Simulation summary

Crystal, Symmetry, Method, θ_D from elastic constants [K]
ordered Mg₀.₅Cd₀.₅Se, P4̄m2, r2SCAN meta-GGA, 213.4